Computed values

the gas-phase dissociative ionization e⁻ + MoSF2 → MoF2 + S⁺ + 2 e⁻ was studied in CCSD(T)//ωB97X-D3(BJ) (remark: not checked against measurements; some of this molecule's thresholds have a large triples correction), where its thermochemical threshold energy at 0 K equals 14.95 eV.